1. Mo₆S₈Sb(101̄1) (R3̄, #148), Sb termination above S: r²SCAN work function 3.9 eV
2. Ir₂NbTi(001) (P4/mmm, #123), Nb termination above Ir: r²SCAN work function 4.8 eV
3. Ba₂InIrO₆(111) (Fm3̄m, #225), a half layer of In termination above BaO₃: r²SCAN work function 4.2 eV
4. D019 Fe₃Ga(101̄0) (P6₃/mmc, #194), FeGa termination above 2 Fe: r²SCAN work function 4.6 eV
5. Ag₂F₇Zn₂(100) (Fd3̄m, #227), 2 F (out of 5 F) termination above F: r²SCAN work function 6.9 eV
6. BErNi₄(101̄1) (P6/mmm, #191), Er termination above Ni: r²SCAN work function 3.4 eV
7. Fe₄Ga(110) (I4/m, #87), Ga termination above Fe: r²SCAN work function 4.6 eV
8. N₂NbTi(001) (P4/mmm, #123), TiN termination above NbN: r²SCAN work function 3.1 eV
9. Al₂Si₂Tb(0001) (P3̄m1, #164), Al termination above Si: r²SCAN work function 4.2 eV
10. Sr2Rh4Sn3Sb (P-4m2), (101) surface, ending in half a plane of Sr over RhSn: r²SCAN work function 2.9 eV
11. MoPt₃Si₄(001) (Pnma, #62), Si termination above Pt: r²SCAN work function 4.8 eV
12. C15 LaMg₂(110), Mg termination above LaMg: r²SCAN work function 3.6 eV
13. In₂LaPd₄(001) (I4/mmm, #139), a half layer of In termination above LaPd₄: r²SCAN work function 4.1 eV
14. Ag3AuF12 (P-1), (010) surface, ending in half a plane of F over 2 F and F: r²SCAN (remark: The work function lies outside the usual range, so it may be wrong) work function 9.3 eV
15. CMoTa(110) (P4/nmm, #129), CMoTa termination above CMoTa: r²SCAN work function 4.4 eV
16. HfN₆Y₅(131) (C2/m, #12), N termination above Y₅HfN₄: r²SCAN work function 1.8 eV